Calculations on one impact of a neutral 50 eV Ar atom on bare W(110) (incident along the normal, on a line that passes 0.87 Å from W at the top and 0.84 Å from W 2.1 Å below the top, slab at 0 K, at the moment of the greatest force on the projectile) with RPBE on r²SCAN geometries (remark: not checked against measurements; one trajectory, not a mean) yield a potential energy relative to the slab at rest and the projectile at infinity of 30.17 eV.

Calculations on one impact of a neutral 6.8 eV Xe atom on bare Pt(111) (incident at 45° from the normal, on a line that passes 0.94 Å from Pt at the top and 1.90 Å from Pt at the top, slab at 0 K, at the moment of the greatest force on the projectile) with PBEsol on r²SCAN geometries (remark: not checked against measurements; one trajectory, not a mean) yield a potential energy relative to the slab at rest and the projectile at infinity of 1.24 eV.

Calculations on one impact of a neutral 25 eV Ar atom on Si(100)-(2×1), with one Br on each dimer atom (incident along the normal, on a line that passes 0.53 Å from Si 2.5 Å below the top and 1.39 Å from Si 3.8 Å below the top, slab at 0 K, at the moment of the greatest force on the projectile) with r2SCAN meta-GGA (remark: not checked against measurements; one trajectory, not a mean) yield a potential energy relative to the slab at rest and the projectile at infinity of 13.03 eV.